First-principles data

Crystal	Symmetry	System	Theory	Result
Li2Ga	Cmcm	-1% uniaxial strain along [010]	PET-MAD-S 1.6 (machine-learned potential)	lowest optical phonon frequency at Γ (imaginary shown as negative) 72.69 1/cm
Ni$_3$Ge	P6$_3$/mmc	-	HSE06	lowest optical phonon frequency at Γ (imaginary shown as negative) 21.37 1/cm
LuRu$_3$B	Pm$\bar{3}$m	-	r²SCAN	lowest optical phonon frequency at Γ (imaginary shown as negative) -50.81 1/cm
BaNiZnF$_6$	P312	-	HSE06	lowest optical phonon frequency at Γ (imaginary shown as negative) 82.31 1/cm
InBiO$_4$	C2/c	-	PET-OMat-S (machine-learned potential)	lowest optical phonon frequency at Γ (imaginary shown as negative) 83.73 1/cm
InGaAlN$_3$	P3m1	-	r²SCAN	lowest optical phonon frequency at Γ (imaginary shown as negative) 96.45 1/cm; mean phonon thermal conductivity κ$_{ph}$ at a temperature of 300 K 66.63 W/(m·K); phonon thermal conductivity κ$_{ph}$ in the plane normal to c at 300 K 78.95 W/(m·K); c-axis lattice thermal conductivity at 300 K 41.98 W/(m·K); mean κ$_{lat}$ of the monoisotopic crystal at T = 300 K 68.37 W/(m·K)
AlHf$_2$Ti	P4/mmm	same cell size and shape as HgHf$_2$Ti	HSE06	lowest optical phonon frequency at Γ (imaginary shown as negative) 85.14 1/cm
Sn$_2$Si$_3$	Imm2	at 4.5 GPa	PBEsol	lowest optical phonon frequency at Γ (imaginary shown as negative) 27.65 1/cm
2H-YCuO$_2$	P6$_3$/mmc	biaxially strained by +0.8% in the (10$\bar{1}$0) plane	r²SCAN	lowest optical phonon frequency at Γ (imaginary shown as negative) 40.29 1/cm; mean phonon thermal conductivity κ$_{ph}$ at a temperature of 300 K 22.66 W/(m·K); phonon thermal conductivity κ$_{ph}$ in the plane normal to c at 300 K 19.08 W/(m·K); c-axis lattice thermal conductivity at 300 K 29.84 W/(m·K); mean κ$_{lat}$ of the monoisotopic crystal at T = 300 K 23.06 W/(m·K)
LaCu$_2$BiO$_2$Se$_2$	P4mm	biaxially strained by +1.5% in the (100) plane	HSE06	lowest optical phonon frequency at Γ (imaginary shown as negative) 23.53 1/cm
In$_5$P$_2$AsSb$_2$	R3m	-	PBEsol	lowest optical phonon frequency at Γ (imaginary shown as negative) 26.34 1/cm
LaOsSi$_3$	I4mm	biaxially strained by -3% in the (001) plane	PBEsol	lowest optical phonon frequency at Γ (imaginary shown as negative) 128.6 1/cm